Simulation summary

DFT-PBEsol run on tetragonal La2 O2 Pb1 Sn1 [No. 99] finished: ω_max(Γ) of the simulation cell = 504.7 cm-1, mixing enthalpy with respect to P4/nmm LaSnO and P4/nmm LaPbO = 2.703 meV/atom
PET-MAD-S 1.6 (machine-learned potential) run on hexagonal Ga1 Ge1 Ti4 [No. 187], on the lattice of Ti4GaSn (remark: without LO-TO splitting) finished: highest Γ-point phonon frequency = 265 cm-1
DFT-HSE06 run on Na2MoBr6 [R-3] finished: maximum site-projected spin moment = 1.663 Bohr magnetons
DFT-PBEsol run on Na3InP2O8 [C2/m] finished: low-frequency dielectric constant = 12.7
DFT-PBEsol run on triclinic Be1 Cd1 Hg3 Te5 [No. 1] (remark: doubtful: the gap is so narrow that the bands may be inverted) finished: average electron effective mass = 0.02 m₀
MACE-MPA-0 (machine-learned potential) run on Mg3VRh4 [P4/mmm] finished: Voigt–Reuss–Hill shear modulus = 62.53 GPa, polycrystalline Young's modulus (Hill) = 162.5 GPa, second-order elastic constant C11 = 230.9 GPa, second-order elastic constant C12 = 79.15 GPa, second-order elastic constant C13 = 103.0 GPa, second-order elastic constant C33 = 184.6 GPa
vdW-DF-cx run on trigonal C1 N1 V1 W1 [No. 156] finished: V/N = 9.5 Å3/atom
vdW-DF-cx run on tetragonal La1 P1 Pt1 [No. 109] finished: calculated bandgap = 0.00 eV
OFR2 run on tetragonal Ag1 Al6 Cu1 [No. 123] finished: V/N = 15.4 Å3/atom
DD-RSH-CAM+SOC run on monoclinic ordered Mo₀.₅W₀.₅Se₁.₇₅S₀.₂₅ [No. 8], -1.5% uniaxial strain along [001], other dimensions held finished: calculated bandgap = 1.16 eV
DFT-r2SCAN run on rhombohedral BaCN₂ (barium carbodiimide) [No. 166], +1% biaxial strain in the (0001) plane, other dimensions held finished: strain energy = 0.938 meV/atom, average of the two in-plane principal stresses (tension taken as positive) = 1.011 GPa
DFT-r2SCAN run on trigonal N2 O1 V6 [No. 162] finished: V/N = 10.4 Å3/atom
DFT-r2SCAN run on orthorhombic Ni1 Pt5 Si3 [No. 38] finished: DOS near EF (about ±0.2 eV) = 0.208 states/eV per atom
DFT-r2SCAN run on Y2B2O4SeS [Cm] finished: average electron effective mass = 1.21 m₀
DFT-HSE06 run on cubic ordered CsSr₀.₅Ca₀.₅Br₃ [No. 225] finished: V/N = 40.3 Å3/atom
PET-OMat-S (machine-learned potential) run on tetragonal Co1 Sc1 Zn1 Zr1 [No. 99] finished: second-order elastic constant C44 = 38.05 GPa, Hill-averaged Poisson ratio = 0.335, longitudinal wave speed cL in a polycrystal = 4.810 km s⁻¹, aggregate shear-wave velocity VS = 2.394 km s⁻¹, elastic Debye temperature θD = 309.4 K